Simulation summary

formula; symmetry; method; mass per unit volume [g/cm3]; formation energy with respect to competing phases [meV/atom]; E_coh per atom [eV per atom]; density of states at the Fermi level [per eV per atom]; measured
tricopper arsenide; P6_3cm, No. 185; r²SCAN; 8.27; 70; 3.57; 0.19; Cu3As (cubic, I-43d): density = 8 g/cm³